{"compound": "tetragonal V2Ir3Zn", "space_group": "P4/mmm", "method": "vdW-DF3-opt1", "remark": "doubtful: it includes the strain energy of another functional's geometry", "enthalpy of formation [eV per atom]": -0.44}
{"compound": "Sc2AgCu2", "space_group": "I4/mmm", "method": "hybrid DFT (HSE06)", "enthalpy of formation [eV per atom]": -0.26}
{"compound": "trigonal SrFeCr2O8", "space_group": "P-3m1", "method": "DFT (r2SCAN)", "enthalpy of formation [eV per atom]": -2.13}
{"compound": "CuW3", "space_group": "Immm", "method": "DFT (LDA)", "remark": "doubtful: it includes the strain energy of another functional's geometry", "enthalpy of formation [eV per atom]": 0.36}